## [Ni(C5HF6O2)(H2O)4]⁺ in aqueous solution, octahedral, triplet, ligand bound by 2 carbonyl O; ligand, in any protonation state: hexafluoroacetylacetonate
B3LYP-D4/C-PCM with no outer waters results
bond length from Ni to the ligand's carbonyl O: 2.033 Å
r_min(Ni–O_water): 2.088 angstrom
length of the longest nickel–water bond: 2.098 angstrom

## aqueous [Ni(C5H7O2)(H2O)4]⁺, octahedral, triplet, ligand bound by 2 carbonyl O; ligand, in any protonation state: acetylacetonate
B3LYP-D4/C-PCM with no outer waters results
bond length from Ni to the ligand's carbonyl O: 1.997 Å
r_min(Ni–O_water): 2.113 angstrom
length of the longest nickel–water bond: 2.123 angstrom